Simulation summary

Mo3TaS8 (P-6m2) | PBE+D3(BJ) | density: 5.693 g/cm³ | mean distance to the nearest neighbour: 2.417 Å | lattice constant a: 3.189 Å | lattice constant c: 24.02 Å | mean distance from the Mo site to its 6 nearest neighbours: 2.408 Å
Na3Cl2Br (I4/mmm), (110) in-plane biaxial strain of +3%, no out-of-plane cell relaxation | SevenNet-0 (machine-learned potential) (remark: without LO-TO splitting) | highest zone-center phonon: 167 cm-1